Calculated properties

DD-PBE0 on HSE06 geometries run on 4H-SiC, defect pair of a missing Si atom and F incorporated on the C sublattice, 4H polytype, charge +2, spin 3/2, on the hexagonal site of Si and the quasi-cubic site of C, about Cs symmetry (remark: such values missed their lab check; a state with opposed spins is lower; not HSE06's ground state; not corrected for spin contamination; values under 150 MHz may be the supercell's) finished: zero-field splitting D (spin-spin part only) = 1368 MHz, size of the zero-field splitting E (spin-spin part only) = 3 MHz
DD-PBE0 on HSE06 geometries run on alpha-quartz SiO2 (P3221), C on O's site next to Ga on Si's site, charge -1, spin 1, about C1 symmetry (remark: such values missed their lab check; not corrected for spin contamination) finished: zero-field splitting D (spin-spin part only) = 23590 MHz, size of the zero-field splitting E (spin-spin part only) = 327 MHz
DD-PBE0 on HSE06 geometries run on AlN, Si incorporated on the N sublattice, charge +2, spin 3/2, about C3v symmetry (remark: such values missed their lab check; not corrected for spin contamination; values under 150 MHz may be the supercell's) finished: zero-field splitting D (spin-spin part only) = -75 MHz, size of the zero-field splitting E (spin-spin part only) = 0.00 MHz